With r²SCAN+rVV10, we obtain for the reaction Ru(acac)2(CO)2 → Ru(acac)(CO)2* + acac* (Ru(acac)2(CO)2 = bis(acetylacetonato)dicarbonylruthenium) on bare Ru(0001) (1.57 nm² cell) (remark: crowded by its periodic images) a shorter of the two scissile ruthenium–oxygen bond distances at the transition state of 2.47 Å, a longer of the two scissile Ru–O bond lengths in the TS geometry of 5.21 Å and a lower bound on the imaginary frequency along the reaction coordinate at the transition state of 68 1/cm.

Calculations on the reaction RuO4 → RuO4* (with its Ru=O added across a bond of the surface's Si, which opens) on amorphous SiO2 functionalized with 4.1 Si-CH3 groups per square nanometer (simulation cell cross-section 1.45 nm²) with r²SCAN+rVV10 (remark: one patch of a glass that a learned potential made; the slab may have a lower form) yield a Ru–O separation at the saddle point for the bond that forms of 2.15 Å, an O–Si separation at the saddle point for the bond that forms of 1.76 Å, a d_TS(O–Si) of the bond cleaved in the reaction of 2.25 Å and a lower bound on the imaginary frequency along the reaction coordinate at the transition state of 157 1/cm.